We ran RPBE on ScZnTlC2 in P-4m2 (at 15 GPa) (remark: doubtful) and found that its near-Fermi-level density of states (DOS, window half-width ≈ 0.2 eV) is 0.098 states/eV per atom.
We ran DFT-PBEsol on rhombohedral Au1 Pd4 Zn2 Zr1 in R3̄m and found that its near-Fermi-level density of states (DOS, window half-width ≈ 0.2 eV) is 0.549 states/eV per atom.
We ran DFT-PBEsol on tetragonal Ba1 P2 Pd2 in P4/mmm (at a pressure of 2 GPa) and found that its near-Fermi-level density of states (DOS, window half-width ≈ 0.2 eV) is 0.335 states/eV per atom.
When Hf2CSi in Pmmn (at 3 GPa) is calculated with DFT-PBEsol, the near-Fermi-level density of states (DOS, window half-width ≈ 0.2 eV) is 0.261 states/eV per atom.
When rhombohedral Cu1 La1 O3 in R3̄c is calculated with DFT-PBEsol, the near-Fermi-level density of states (DOS, window half-width ≈ 0.2 eV) is 0.278 states/eV per atom.
We ran optB88-vdW on orthorhombic Fe2 Mn2 N1 in Cmmm (uniaxial [001] strain of -2.25%, laterally clamped) and found that its near-Fermi-level density of states (DOS, window half-width ≈ 0.2 eV) is 1.197 states/eV per atom, its electron spin polarization in an energy window around EF is 26.68 % and its largest local magnetic moment (spin contribution) is 1.893 μB.
When hexagonal Co1 Ge1 Pd1 in P6₃/mmc is calculated with DFT (LDA) (remark: not the ground state), the near-Fermi-level density of states (DOS, window half-width ≈ 0.2 eV) is 0.812 states/eV per atom, the electron spin polarization in an energy window around EF is -25.07 % and the largest local magnetic moment (spin contribution) is 0.423 μB.
When hexagonal Co6 Nb1 W1 in P6̄m2 ((0001) in-plane biaxial strain of -2.4%) is calculated with LDA (VWN), the near-Fermi-level density of states (DOS, window half-width ≈ 0.2 eV) is 0.944 states/eV per atom.
We ran DFT-PBE on orthorhombic Mo3 Ru5 in Pmm2 ((001) in-plane biaxial strain of +1.5%) and found that its near-Fermi-level density of states (DOS, window half-width ≈ 0.2 eV) is 1.074 states/eV per atom, its energy difference ΔE with respect to the unstrained lattice is 9.399 meV/atom and its average in-plane normal stress (+ tensile, − compressive) is 7.070 GPa.
When LiPdAl2 in Fm-3m is calculated with WC, the near-Fermi-level density of states (DOS, window half-width ≈ 0.2 eV) is 0.225 states/eV per atom and the Fermi velocity averaged over the Fermi surface is 10.71 10⁵ m/s.
When Pb2NbZrO6 in P4/mmm is calculated with DFT-PBE, the near-Fermi-level density of states (DOS, window half-width ≈ 0.2 eV) is 0.376 states/eV per atom.
We ran DFT-r2SCAN on Mo₂AlC MAX phase in P6₃/mmc and found that its near-Fermi-level density of states (DOS, window half-width ≈ 0.2 eV) is 0.461 states/eV per atom.
When orthorhombic Ge2 Pt1 in Pnnm is calculated with DFT-PBE, the near-Fermi-level density of states (DOS, window half-width ≈ 0.2 eV) is 0.373 states/eV per atom.
We ran DFT (LDA) on hexagonal Mo1 Re1 S2 Se2 in P6̄m2 and found that its near-Fermi-level density of states (DOS, window half-width ≈ 0.2 eV) is 0.393 states/eV per atom.
When Ga2NSb in P3m1 is calculated with DFT-PBE, the near-Fermi-level density of states (DOS, window half-width ≈ 0.2 eV) is 0.346 states/eV per atom.
When Fe4RhCo3 in P4/mmm is calculated with DFT-PBEsol, the near-Fermi-level density of states (DOS, window half-width ≈ 0.2 eV) is 0.814 states/eV per atom, the electron spin polarization in an energy window around EF is -60.97 % and the largest local magnetic moment (spin contribution) is 2.824 μB.
We ran DFT-PBEsol on tetragonal Gd2 O2 Sb1 in I4/mmm and found that its near-Fermi-level density of states (DOS, window half-width ≈ 0.2 eV) is 0.146 states/eV per atom, its electron spin polarization in an energy window around EF is -6.26 % and its largest local magnetic moment (spin contribution) is 6.769 μB.
When hexagonal F1 In2 Sb1 in P6̄m2 is calculated with DFT (LDA) (remark: doubtful), the near-Fermi-level density of states (DOS, window half-width ≈ 0.2 eV) is 0.430 states/eV per atom.
We ran DFT-r2SCAN on AlW in Cmmm (on the lattice of TiW) and found that its near-Fermi-level density of states (DOS, window half-width ≈ 0.2 eV) is 0.463 states/eV per atom and its Fermi velocity averaged over the Fermi surface is 6.941 10⁵ m/s.
When Ni3Si in Pm-3m (on the lattice of Ni3Ge) is calculated with DFT-PBEsol (remark: doubtful), the near-Fermi-level density of states (DOS, window half-width ≈ 0.2 eV) is 0.480 states/eV per atom.
When PbTiS3 in Pm-3m is calculated with revPBE, the near-Fermi-level density of states (DOS, window half-width ≈ 0.2 eV) is 0.323 states/eV per atom.
We ran DFT-PBEsol on rhombohedral Fe3 Pd1 in R3̄m and found that its near-Fermi-level density of states (DOS, window half-width ≈ 0.2 eV) is 0.951 states/eV per atom, its Fermi velocity averaged over the Fermi surface is 2.850 10⁵ m/s, its electron spin polarization in an energy window around EF is -61.20 % and its largest local magnetic moment (spin contribution) is 2.726 μB.
When D022 TiAl₃ is calculated with r2SCAN+rVV10, the near-Fermi-level density of states (DOS, window half-width ≈ 0.2 eV) is 0.406 states/eV per atom and the Fermi velocity averaged over the Fermi surface is 4.987 10⁵ m/s.
When trigonal Mo1 S2 Se2 Ta1 in P3m1 ((0001) in-plane biaxial strain of -3%) is calculated with PW91, the near-Fermi-level density of states (DOS, window half-width ≈ 0.2 eV) is 0.439 states/eV per atom.
When monoclinic ordered Hf₀.₂₅Ti₀.₇₅Si in Pm ((001) in-plane biaxial strain of -4.5%) is calculated with DFT-PBE, the near-Fermi-level density of states (DOS, window half-width ≈ 0.2 eV) is 0.335 states/eV per atom, the energy difference ΔE with respect to the unstrained lattice is 57.43 meV/atom and the average in-plane normal stress (+ tensile, − compressive) is -13.38 GPa.
When hexagonal Au1 B1 Si1 in P6₃/mmc is calculated with TPSS, the near-Fermi-level density of states (DOS, window half-width ≈ 0.2 eV) is 0.158 states/eV per atom.
We ran optB88-vdW on hexagonal Al6 Cu1 Ir1 in P6̄m2 (at a pressure of 3 GPa) and found that its near-Fermi-level density of states (DOS, window half-width ≈ 0.2 eV) is 0.325 states/eV per atom.
We ran DFT-PBEsol on monoclinic Eu1 Mn4 P4 Sc1 in P2/m (+1.6% uniaxial strain parallel to [010]) and found that its near-Fermi-level density of states (DOS, window half-width ≈ 0.2 eV) is 0.785 states/eV per atom, its electron spin polarization in an energy window around EF is 18.99 %, its largest local magnetic moment (spin contribution) is 6.351 μB, its energy difference ΔE with respect to the unstrained lattice is 1.471 meV/atom and its applied uniaxial stress (σ > 0 for tension) is 2.095 GPa.
We ran DFT (LDA) on trigonal ordered Ga₀.₅In₀.₅Sb in P3m1 ((0001) in-plane biaxial strain of -1%) and found that its near-Fermi-level density of states (DOS, window half-width ≈ 0.2 eV) is 0.028 states/eV per atom, its energy difference ΔE with respect to the unstrained lattice is 2.153 meV/atom and its average in-plane normal stress (+ tensile, − compressive) is -1.120 GPa.
When AgGaSTe in Fmmm (at 1 GPa) is calculated with DFT-r2SCAN, the near-Fermi-level density of states (DOS, window half-width ≈ 0.2 eV) is 0.512 states/eV per atom.
When tetragonal Ga2 Sr1 Zn2 in P4/nmm is calculated with rSCAN, the near-Fermi-level density of states (DOS, window half-width ≈ 0.2 eV) is 0.331 states/eV per atom.
When tetragonal Al2 Co1 Ru1 in P4/mmm is calculated with SCAN, the near-Fermi-level density of states (DOS, window half-width ≈ 0.2 eV) is 0.441 states/eV per atom and the Fermi velocity averaged over the Fermi surface is 4.961 10⁵ m/s.